Q: What does r²SCAN give for full-Heusler Co2MnSi (remark: doubtful)?
A: The mean density of states in a window of roughly ±0.2 eV centred on EF is 0.282 states/eV per atom and the spin polarisation of the electronic states near the Fermi level is 99.23 %.